Calculated properties

With rev-vdW-DF2, we obtain for the band of the symmetric N-C stretch of CH3 bonded to N (mixed with the rock of CH3 bonded to N; one mode per cell) at the reacting site after the step SiMe3(NMe2) → SiMe3* + NMe2* on bare (101̄0) facet of GaN (1.0 nm² cell) (remark: the product may have lower forms) a harmonic wavenumber of 946 cm-1.
With RPBE, we obtain for diffusion of the pair of substitutional S and a vacancy on Ni sites along the (111) twin boundary in MnP-type NiSi (remark: not checked against measurements) a segregation energy from the same defect in bulk NiSi (negative if bound) of -1.09 eV.
With ωB97M-V/SMD//B3LYP-D4, we obtain for HBr-induced splitting of Cd(OH)(H₂O)₂-SH (CdS model cluster) at its Cd–S bond under aqueous conditions (3 further explicit waters, etchant at 1 mol/L, its parts already together, a path on which the metal first binds the new group) (remark: this method missed its lab check; includes the metal's uptake of water; the metal may hold too few waters) a Gibbs energy of the reactant complex relative to the separated reactants (25 °C) of -72.6 kJ/mol, a Gibbs energy of the first transition state relative to the separated reactants (Cd-Br forms, 25 °C) of -67.2 kJ/mol, a Gibbs energy of the intermediate relative to the separated reactants (with the bond whole and a new group other than water on the metal, 25 °C) of -91.5 kJ/mol, a Gibbs energy of the second transition state relative to the separated reactants (Cd-S breaks, 25 °C) of -37.2 kJ/mol and a Gibbs energy of the product complex relative to the separated reactants (25 °C) of -50.3 kJ/mol.
Calculations on the reaction AlH3(N(CH3)3)* → AlH2(N(CH3)3)* + H* on Al-terminated Al3Ta(110) precovered with 17.9 Ta per nm² (1.4 nm² cell) with harmonic transition-state theory on r2SCAN+rVV10//rev-vdW-DF2 (remark: the same calculation in rev-vdW-DF2 missed its lab check on clean surfaces' barriers; a bond is so stretched that an adsorbate may be little more than its pieces; an adsorbed state may be short-lived; it may split as it lands; no saddle, as the path falls straight to the products; may be too fast, as any rise to the separated fragments isn't counted) yield a log10 of the forward rate constant in s⁻¹ (200 °C) of 12.6, a log10 of the forward rate constant in s⁻¹ (300 °C) of 12.6 and a log10 of the forward rate constant in s⁻¹ (400 °C) of 12.7.
Calculations on free-standing α-Ga₂O₃ in the corundum structure (R3̄c, (101̄0) slab, thickness = 10 cation layers) (indexed on a 5.0 × 5.0 × 13.4 Å cell, bare) with r2SCAN+rVV10 (remark: not checked against measurements) yield a mean bond length of O bound to 2 cations (at the surface) of 1.82 Å, a mean Bader charge of O bound to 2 cations (at the surface) of -1.23 e, a mean bond length of O bound to 3 cations (at the surface) of 1.96 Å, a mean Bader charge of O bound to 3 cations (at the surface) of -1.23 e, a mean bond length of O bound to 4 cations (at the surface) of 1.96 Å and a mean Bader charge of O bound to 4 cations (at the surface) of -1.33 e.
Calculations on outward diffusion of Cl at the Si-terminated PtSi(011) surface (axes b < a < c, 1.3 Cl atoms/nm², from its most stable site 2.37 to 4.73 Å deep to that on the surface) with BEEF-vdW on rescaled rev-vdW-DF2 geometries (remark: not checked against measurements; metastable, as a structure with a displaced host atom lies lower; the saddle leads to a state with a displaced host atom; not the effective barrier, as the route passes a lower minimum that would trap the atom) yield an energy of the saddle point relative to the starting site (without zero-point energy) of 0.19 eV.
With LAK on r2SCAN geometries, we obtain for a Ga atom (bonded to 4 O at 1.84 to 1.87 Å) in amorphous indium-gallium oxide (1:2 In:Ga) (defect-free, quenched sample 5) (remark: such values missed their lab check; a learned potential made the glass) a quadrupole coupling C_Q of ⁷¹Ga of -18.3 MHz.
Calculations on the aqueous reaction Si(NH₂)₃-NH₂ + OH⁻ (Si–N scission, SiN_x cluster model) (4 further explicit waters, etchant at 1 mol/L, associative path) with ωB97M-V/C-PCM//B3LYP-D4 (remark: this method missed its lab check) yield a Gibbs energy of the reactant complex relative to the separated reactants (25 °C) of 36.3 kJ/mol, a Gibbs energy of the first transition state relative to the separated reactants (Si-O forms, 25 °C) of 70.7 kJ/mol, a Gibbs energy of the first intermediate relative to the separated reactants (adduct, 25 °C) of 44.5 kJ/mol, a Gibbs energy of the second intermediate relative to the separated reactants (adduct, 25 °C) of 28.4 kJ/mol, a Gibbs energy of the third transition state relative to the separated reactants (Si-N breaks, 25 °C) of 28.4 kJ/mol and a Gibbs energy of the product complex relative to the separated reactants (25 °C) of -40.1 kJ/mol.
With rev-vdW-DF2, we obtain for the conversion of adsorbed Si₂H₆ to adsorbed SiH₃SiH₂ plus adsorbed hydrogen on Ir(211) covered beforehand by 1.6 hfac per nm² (1.82 nm² cell, hfac: hexafluoroacetylacetonate) (remark: this method missed its lab check on clean surfaces' barriers; any barrier to entering the layer is left out) an energy of the transition state relative to the gas-phase reactant of -0.26 eV.
With PBE0-D3(BJ) on r2SCAN+rVV10 geometries, we obtain for the reaction Ge-Se + HBr → Ge-Br + H-Se of one molecule with one Ge-Se bond in vitreous GeSe₂ (at one 2.51 Å bond picked as typical, with the attacked Ge bonded to 3 Se and 1 Ge, and the leaving Se to 3 Ge at angles of 105° and 111° to the bond) (remark: the same calculation in r2SCAN+rVV10 missed its lab check on reaction energies; a learned potential made the glass) a reaction energy (from the free gas and the empty glass, negative if favourable) of -0.04 eV.
Calculations on a C atom (bonded to 3 F and C; one of 2 alike) of intact adsorbed hexafluoroacetylacetone (enol) on hydroxyl-terminated monoclinic HfO₂ (1̄11) (terminal OH: 2.3 nm⁻², bridging OH: 2.3 nm⁻², H₂O: 2.3 nm⁻²) (coverage 0.76 per nm²) with PBEsol ΔSCF on r2SCAN+rVV10 geometries (remark: not checked against measurements; at best metastable, as a reacted form is lower; a bond of the surface opens) yield a core-level C 1s binding-energy shift (relative to C bonded to 3 F and C in gaseous Hhfac, a mean over 2 such atoms) of -2.14 eV.
Calculations on a complex of a Mg atom occupying a Ti lattice site and an Y atom occupying a Ti lattice site (Mg_Ti–Y_Ti) in anatase TiO₂ (in its lowest form at each charge) with r²SCAN (remark: the pair may not be bound; not checked against measurements) yield a lowest principal value of the elastic dipole (positive if it expands the crystal) (charge -3, Fermi level at the valence band top) of 17.9 eV, a middle principal value of the elastic dipole (positive if it expands the crystal) (charge -3, Fermi level at the valence band top) of 30.8 eV and a highest principal value of the elastic dipole (positive if it expands the crystal) (charge -3, Fermi level at the valence band top) of 32.4 eV.
With PBEsol, we obtain for the band of the C-H stretch of CH3 bonded to C (mixed with the C-H stretch of CH2 bonded to C and two Rh; the higher in wavenumber of 2 such; one mode per cell) at the reacting site before the step Et* + H* → C2H6 (earlier: C2H6 dissociates at a bond to H) on adsorbate-free Rh(111) (1.0 nm² cell) (remark: such values missed their lab check in r2SCAN+rVV10) a harmonic wavenumber of 2933 cm-1.
With r2SCAN+rVV10//rev-vdW-DF2, we obtain for SiH₂Cl₂(ads) → SiHCl₂(ads) + H(ads) over Cl-precovered (7.2 per nm²) Ru/Si-terminated RuSi(110) of the CsCl type (0.97 nm² cell) (remark: the same calculation in rev-vdW-DF2 missed its lab check on clean surfaces' barriers; the surface itself rearranges) an energy of the transition state relative to the gas-phase reactant of -0.20 eV and an energy of the transition state less that on the clean surface, both relative to the gas of 1.31 eV.
Calculations on reaction of adsorbed Mo(acac) with adsorbed H to give adsorbed Mo and adsorbed Hacac on Mo(111) (Hacac: acetylacetone (enol), acac: acetylacetonate) with r2SCAN+rVV10//rev-vdW-DF2 (remark: this method puts whole depositions too far uphill) yield a reaction energy (each species adsorbed separately) of 1.12 eV.
With HSE06, we obtain for an O vacancy near the amorphous SiO₂/β-Ga₂O₃(2̄01) interface (2.9 Å into the β-Ga2O3 from interface 1, at a site bonded to 4 Ga) (remark: one site in one model; not converged with the cell's size; this method missed its lab check) an effective correlation energy U (charge +1) of -0.97 eV and an effective correlation energy U (charge -1) of -1.04 eV.
With r²SCAN, we obtain for an In atom (neighbours O at 2.08, 2.10, 2.23, 2.26 and 2.28 Å; nearest metal Zn at 3.03 Å; 6.22 Å from the defect) at an O vacancy holding one H (charge 0; as H on metal; the missing O was bonded to 1 Ga and 2 Zn; nearest metals Ga at 1.9 Å, Zn at 1.9 Å, Zn at 2.2 Å, Zn at 3.4 Å and Ga at 3.8 Å) in amorphous-phase InGaZnO₄ (remark: a learned potential made the glass; it may ionize in a larger cell; this form is never the stable one in HSE06) a net s spin on the atom (in its PAW sphere) of 0.003 electrons, a net p spin on the atom (in its PAW sphere) of 0.000 electrons and a net d spin on the atom (in its PAW sphere) of 0.000 electrons.
With PBEsol + non-self-consistent spin-orbit coupling on rescaled r2SCAN geometries, we obtain for a freestanding 0.83-nm-diameter nanowire oriented along the [100] direction of Ta₂Si (tantalum silicide) (space group I4/mcm) (21 atoms per repeat, as Ta14Si7, 300 K, current along the wire) (remark: not checked against measurements; functionals differ widely on its moments) a ballistic conductance (Fermi level shifted by -0.2 eV) of 1.33 G₀, a ballistic conductance (Fermi level shifted by -0.1 eV) of 1.93 G₀, a ballistic conductance (Fermi level shifted by +0.1 eV) of 1.49 G₀ and a ballistic conductance (Fermi level shifted by +0.2 eV) of 2.05 G₀.
Calculations on Mn on Si's site in 3C-SiC (space group F-43m) (3C polytype, charge +1, spin 1, about Td symmetry, nucleus: Mn with 4 C at 1.92 Å, part of the defect and with the most spin) with DD-PBE0 on HSE06 geometries (remark: transition-metal guests' couplings missed their lab check; may be spin-contaminated; the orbital term is left out, and may be large) yield an isotropic ⁵⁵Mn hyperfine coupling a of -70.7 MHz and an axial ⁵⁵Mn hyperfine coupling b (A∥ = a + 2b) of 0.00 MHz.
With RPBE, we obtain for diffusion of rhenium along the Σ3 (112)[11̄0] symmetrical tilt grain boundary in body-centered cubic tungsten (remark: the same calculation in r2SCAN missed its lab check) an activation energy including any defect formation (along [1-10]) of 4.42 eV, an activation energy including any defect formation (along [11-1]) of 4.27 eV, an activation energy in the easiest direction minus the bulk's of -0.40 eV and an activation energy in the easiest direction minus the bulk's, plus the segregation energy of -0.64 eV.
With LAK ΔSCF on r2SCAN geometries, we obtain for an O atom (neighbours Ga at 1.80 Å (which has 4 O), Ga at 1.82 Å (4 O), In at 2.20 Å (6 O); 2.54 Å from the defect) at an O vacancy (charge +2; the missing O was bonded to 1 In and 2 Ga; nearest metals Ga at 2.6 Å, In at 2.7 Å, In at 2.9 Å, Ga at 2.9 Å and Ga at 3.5 Å) in amorphous In-Ga oxide (In:Ga = 2:1) (remark: not checked against measurements; a learned potential made the glass; includes a lasting rearrangement of the glass; without the cell's charged background, about 0.2 eV higher per unit of positive charge) a core-level O 1s binding-energy shift (relative to its element's mean in the defect-free film) of 0.64 eV.
With r2SCAN with semicore states, we obtain for an O atom (bonded to 1 Ga and 2 Zn at 1.84 to 2.02 Å) in amorphous 1:4:1 indium-gallium-zinc oxide (defect-free, quenched sample 3) (remark: such values missed their lab check; a learned potential made the glass) a quadrupole coupling C_Q of ¹⁷O of 3.37 MHz.
With PBEsol on r2SCAN geometries, we obtain for an extra Ga atom in amorphous HfO2 (Fermi level at mid-gap) (remark: not checked against measurements; a learned potential made the glass) a most stable charge state of 3 e.
With r2SCAN+rVV10, we obtain for the band of the bend of OH bonded to three La (mixed with the bend of OH bonded to Hf and two La; the 3rd highest in wavenumber of 4 such; 6 modes per cell) at the reacting site before the step O-H* + O-HfCl3* → (O)2HfCl2* + HCl (earlier: HfCl4 binds at O-H and loses Cl as HCl) on hydroxylated hexagonal La₂O₃(0001) surface with 10.0 OH/nm² (1.2 nm² cell) (remark: one of several forms of this termination) a share of the named motion in the band of 72 %.
With HSE06-D3//r2SCAN+rVV10, we obtain for acetic acid adsorbed on zinc-blende ZnS(110), with one H2S for each top Zn, a third of them split into SH and H (coverage 0.82 per nm², intact) (remark: not checked against measurements) an adsorption energy (negative if bound) of -0.69 eV.
With r2SCAN+rVV10, we obtain for an F atom (in F3S; bonded to S) of reacted SF4 (split into F3S (on O and Zr) and F (on Zr)) on ZrO₂(1̄11) (monoclinic, clean surface) (coverage 0.75 per nm²) (remark: other products may be lower) a bond length F-S of 1.56 Å and a height above the adsorbate-free surface's top heavy atom of 2.2 Å.
Calculations on a Ta atom occupying a Rh lattice site (Ta_Rh) in RhAl intermetallic (space group Pm3̄m) (rich limits set by the pure elements or spontaneous vacancies, ignoring other compounds) with r²SCAN (remark: not checked against measurements) yield a solution energy (Rh-rich, Ta from bulk Ta) of 3.34 eV and a solution energy (Al-rich, Ta from bulk Ta) of 1.56 eV.
Calculations on a free-standing (-111) film of 6 cation layers cut from monoclinic (P21/c) ZrO2 (bare, doped with 1 Ba for Zr and 1 O vacancy per 44 Å² cell, dopants in the middle layers) with r2SCAN+rVV10 (remark: not checked against measurements; the k-mesh can miss a band edge) yield an ionisation energy (face with the higher vacuum level) of 6.87 eV, an ionisation energy (face with the lower vacuum level) of 6.62 eV, an electron affinity (face with the higher vacuum level) of 3.16 eV, an electron affinity (face with the lower vacuum level) of 2.91 eV and a computed band gap (counting any surface states) of 3.71 eV.
With ωB97X-D3(BJ), we obtain for the reactant-side complex (gas-phase ligand exchange, RhF₆ + SiH₃N(CH₃)₂ → Rh(N(CH₃)₂)F₅ + SiH₃F) (quartet) an entropy at 298 K and 1 bar relative to the separated reactants of -140.5 J/(mol K), a total Hirshfeld charge on the first reactant's atoms of -0.60 e and a net spin population on the first reactant's atoms of 2.02.
With HSE06 on r2SCAN geometries, we obtain for an O atom (bonded to 3 In and 1 Zn; 3.62 Å from the defect) at an O vacancy (charge 0; the missing O was bonded to 1 In and 3 Zn; nearest metals In at 1.9 Å, Zn at 2.0 Å, Zn at 2.3 Å, Zn at 2.4 Å and In at 2.9 Å) in amorphous indium-zinc oxide (1:1 In:Zn) (remark: such values missed their lab check; a learned potential made the glass; it may ionize in a larger cell) a quadrupole coupling C_Q of ¹⁷O of 2.78 MHz.
Calculations on polar orthorhombic (Pca21) Hf0.75Zr0.25O2 with Mg on 3.12% of the cation sites and compensating vacancies on 1.56% of the O sites (stress-free, one quasi-random Hf23Zr8MgO63 cell, uniform polarization reversal through the tetragonal structure) with PBEsol (remark: the same calculation in r2SCAN+rVV10 missed its lab check; real films switch at far lower fields) yield an intrinsic coercive field from the path's steepest slope (forward) of 13.0 MV/cm and an intrinsic coercive field from the path's steepest slope (backward) of 11.8 MV/cm.
Calculations on Sb on In's site in zinc-blende InP (space group F-43m) (net spin 1 μB at charge +1 and 0 μB at charge 0) with HSE06 (remark: such values missed their lab check) yield an emission width at 0 K (hole capture at charge 0) of 0.16 eV.